First-principles data

Q: What does LDA give for the (100) surface plane of Pd$_{2}$Si in P4/nmm (7.4 Å film) (remark: doubtful: it includes the strain energy of another functional's geometry)?
A: The surface energy per unit area is 1.7 J m⁻².

Task: estimate the HSE06 result for the (010) surface plane of double perovskite La$_{2}$LiSbO$_{6}$ (8.6 Å film).
Answer: surface energy per unit area 1.1 J m⁻²

Task: estimate the HSE06 result for the (110) surface plane of Al$_{4}$Ni$_{2}$RhIr in P4/mmm (8.3 Å film) (remark: doubtful: it includes the strain energy of another functional's geometry).
Answer: surface energy per unit area 1.8 J m⁻²

Task: estimate the r2SCAN result for the (100) surface of Ca2Au2Zn in P4/mbm (3.7 Å film).
Answer: surface energy per unit area 0.8 J m⁻²

Q: What does HISS give for the (100) surface of β-RbCrCl3 in C2/m (6.0 Å film) (remark: not the ground state; doubtful: it includes the strain energy of another functional's geometry)?
A: The surface energy per unit area is 0.1 J m⁻².

Q: What does r²SCAN+SOC give for the (11-20) surface of PdAuSnSb in P3m1 (6.3 Å film) (remark: doubtful: it includes the strain energy of another functional's geometry)?
A: The surface energy per unit area is 0.8 J m⁻².

Task: estimate the PBEsol+D3(BJ) result for the (100) surface plane of AlAgMg$_{2}$S$_{4}$ in I$\bar{4}$2m (14.2 Å film) (remark: doubtful: it includes the strain energy of another functional's geometry).
Answer: surface energy per unit area 1.2 J m⁻²

Q: What does SCAN+rVV10 give for the (001) surface plane of Ga$_{2}$Sr$_{5}$ in C2/c (12.1 Å film) (remark: doubtful: it includes the strain energy of another functional's geometry)?
A: The surface energy per unit area is 0.6 J m⁻².

Task: estimate the MACE-MPA-0 (machine-learned potential) result for the (110) surface plane of Cu$_{2}$LiSi in Fm$\bar{3}$m (6.0 Å film).
Answer: surface energy per unit area 1.1 J m⁻²

Q: What does PBEsol give for the (001) surface plane of SnMgSr in Pnma (17.5 Å film)?
A: The surface energy per unit area is 0.8 J m⁻².

Q: What does r2SCAN give for the (110) surface plane of AuSb in Fm$\bar{3}$m (8.0 Å film)?
A: The surface energy per unit area is 0.6 J m⁻².

Task: estimate the SOGGA result for the (110) surface plane of ZnSr$_{2}$Ba in P4/mmm (11.2 Å film) (remark: doubtful: it includes the strain energy of another functional's geometry).
Answer: surface energy per unit area 0.5 J m⁻²

Task: estimate the LDA result for the (110) surface plane of SnAuPd in I4mm (15.0 Å film) (remark: doubtful: it includes the strain energy of another functional's geometry).
Answer: surface energy per unit area 0.8 J m⁻²

Q: What does r2SCAN give for the (001) surface of Ta2W3Si10 in C2/m (10.2 Å film)?
A: The surface energy per unit area is 2.2 J m⁻².

Q: What does WC give for the (010) surface plane of HfO$_{2}$ in C2/m (11.8 Å film) (remark: doubtful: it includes the strain energy of another functional's geometry)?
A: The surface energy per unit area is 1.6 J m⁻².

Task: estimate the r2SCAN result for the (11-20) surface of BaPd2Ge in P63/mmc (8.8 Å film).
Answer: surface energy per unit area 0.9 J m⁻²

Q: What does LDA (VWN) give for the (111) surface plane of Rh$_{3}$Pu in Pm$\bar{3}$m (9.1 Å film) (remark: doubtful: it includes the strain energy of another functional's geometry)?
A: The surface energy per unit area is 2.3 J m⁻².

Task: estimate the r²SCAN+rVV10 result for the (11$\bar{2}$0) surface plane of ZrAl$_{2}$PbO$_{6}$ in P$\bar{3}$m1 (3.4 Å film).
Answer: surface energy per unit area 0.6 J m⁻²

Q: What does SCAN+rVV10 give for the (110) surface plane of Ti$_{2}$CO in I4$_{1}$/amd (7.5 Å film) (remark: doubtful: it includes the strain energy of another functional's geometry)?
A: The surface energy per unit area is 3.1 J m⁻².

Task: estimate the PET-OMat-S (machine-learned potential) result for the (10-10) surface of HfRhGe in P-62m (11.3 Å film).
Answer: surface energy per unit area 2.0 J m⁻²

Task: estimate the r²SCAN+D3(BJ)-ATM result for the (010) surface plane of NbTi$_{5}$ in Amm2 (9.8 Å film) (remark: doubtful: it includes the strain energy of another functional's geometry).
Answer: surface energy per unit area 2.2 J m⁻²

Q: What does AM05 give for the (110) surface plane of PtRh$_{2}$Sc$_{3}$ in P4/mmm (9.1 Å film) (remark: doubtful: it includes the strain energy of another functional's geometry)?
A: The surface energy per unit area is 1.7 J m⁻².

Q: What does r²SCAN+rVV10 give for the (11$\bar{2}$0) surface plane of VMnRbCl$_{6}$ in P312 (12.6 Å film) (remark: doubtful: it includes the strain energy of another functional's geometry)?
A: The surface energy per unit area is 0.2 J m⁻².

Q: What does HSE06 give for the (001) surface plane of Sn$_{4}$Al in Ccce (9.9 Å film) (remark: doubtful: it includes the strain energy of another functional's geometry)?
A: The surface energy per unit area is 0.4 J m⁻².